DFT results

a single Cu adatom on W(110) with Mn in a quarter of its top layer by DFT (PBEsol) (remark: the added element's arrangement is assumed) -> distance to the nearest Mn atom (at its lowest site) 2.37 Å, height above the clean surface's outermost atom (at its lowest site) 1.70 Å, Bader charge (at its lowest site) -0.24 e, magnitude of its Hirshfeld spin moment (at its lowest site) 0.04 μB
single Cu adatom on the Ru(0001) surface alloy with 25 at.% Mn in the outermost layer by DFT (PBEsol) (remark: the added element's arrangement is assumed) -> distance to the nearest Mn atom (at the easiest hop's saddle) 2.36 Å, height above the clean surface's outermost atom (at the easiest hop's saddle) 1.85 Å, Bader charge (at the easiest hop's saddle) -0.01 e, magnitude of its Hirshfeld spin moment (at the easiest hop's saddle) 0.06 μB